Crystal & Space group & Theory & Long-wavelength refractive index & ion-clamped dielectric constant & RI at 589 nm & Long-wavelength birefringence & Birefringence Δn at 589 nm & Abbe number \\
\hline
monoclinic CaTeF$_{6}$ & C2/m, #12 & r2SCAN shifted to the HSE06 gap+SOC & 1.53 & 2.33 & 1.55 & 0.001 & 0.001 & 29 \\